Calculated properties

Compound	Symmetry	Case	Theory	Surface energy σ [J/m^2]
ScInO3	R-3	(0001) surface	r²SCAN	1.37